Simulation summary

Compound & Theory & Energy per unit interface area [J m-2] \\
\hline
Cr3B4/β-Ga2O3 (100) stack & r2SCAN & 1.55 \\
YCu5/GaN (0001) stack & r2SCAN & 1.04 \\
V5Si3/Ga2AsSb (110) stack & r2SCAN & 1.40 \\
HfSi/BP (001) stack & r2SCAN & 1.47 \\
Zr5Si3/ZnSe (110) stack & r2SCAN & 0.21 \\
W/O-terminated diamond (110) stack & r2SCAN & -0.44 \\
Mg5Ga2/diamond (001) stack & r2SCAN & 4.12 \\
Zr3Si2 on Si(001), with segregated Se & r2SCAN & 0.72 \\
HfB2 on AlN(000-1) & r2SCAN & 2.53 \\
V3B2/6H-SiC (0001) stack & r2SCAN & 2.69 \\
WGe2/ZnTe (001) stack & r2SCAN & 1.31 \\
PtTe2/ZnO (10-10) stack & r2SCAN & 1.42 \\
Ta2Ni/GaP (001) stack & r2SCAN & 0.40 \\
Pd3Sn on AlN(000-1) & r2SCAN & 2.12 \\
Mg2Au on c-BN(110) & r2SCAN & 3.31 \\
TaPd3 on Si(110) & r2SCAN & 0.12 \\
IrO2/InGaP2 (001) stack & r2SCAN & -1.36 \\
RhSi/InAlAs2 (110) stack & r2SCAN & 1.21 \\
Mo2C/ZnO (10-10) stack & r2SCAN & 1.92 \\
PdSb2/AlGaAs2 (001) stack & r2SCAN & 1.01 \\
LuSi/Si (001) stack, with segregated P & r2SCAN & 0.88 \\
PdTe on BAs(001) & r2SCAN & 0.39 \\
TaMoN/Ge (111) stack & r2SCAN & 0.71 \\
CaBi2 on Ge(001) & r2SCAN & 0.09 \\
ScPd/c-BN (110) stack & r2SCAN & 2.51 \\
YC2/β-Ga2O3 (001) stack & r2SCAN & -2.99 \\
V3Rh/ZnO (0001) stack & r2SCAN & -0.85 \\
TaMoN/O-terminated diamond (110) stack & r2SCAN & -4.37 \\
TaNi2Ga/O-terminated diamond (110) stack & r2SCAN & -1.82 \\
ScAs on AlGaSb2(001) & r2SCAN & 0.93 \\
ScPd2Ga/CdZnTe2 (001) stack & r2SCAN & 0.16 \\
PdGe/β-Ga2O3 (001) stack & r2SCAN & 1.47 \\